[B3LYP-D4/C-PCM with no outer waters] water-solvated [Sb(NH3)(OH)3] complex, seesaw, S = 0: bond length from Sb to ammonia = 2.485 Å, shortest bond length from Sb to hydroxide = 2.033 Å, longest bond length from Sb to hydroxide = 2.104 Å